Computed values

We ran DFT-LDA on Heusler Ru₂TiSn and found that its ⟨v_F⟩ is 2.075 10⁵ m/s.